Crystal & Space group & Method & Remark & Total magnetic moment per atom [μB per atom] \\
\hline
ErOsIr & No. 74 & r²SCAN & 4f moments left out & 0.00 \\
Ca$_{2}$IrTaO$_{6}$ & No. 14 & GGA-PBEsol & - & 0.00 \\
LaPtBeO & No. 129 & GGA-PBEsol & - & 0.00 \\
ErRuIr & No. 74 & r²SCAN & 4f moments left out & 0.09 \\
YSc2Te3 & P63/mmc & r²SCAN+rVV10 & - & 0.32 \\
Ta$_{8}$CoSi$_{3}$ & No. 126 & r²SCAN & the magnetic order is undecided & 0.00 \\
Mg$_{2}$TiO$_{4}$ & No. 65 & r²SCAN & - & 0.00 \\
CdIn$_{3}$GeN$_{5}$ & No. 20 & r²SCAN & - & 0.00 \\
Fe$_{8}$Co$_{5}$B$_{2}$ & No. 141 & r²SCAN & - & 2.07 \\
BeGa$_{2}$SnP$_{4}$ & No. 82 & r²SCAN & - & 0.00 \\
Li$_{4}$Re$_{2}$O$_{9}$ & No. 165 & r²SCAN & - & 0.00 \\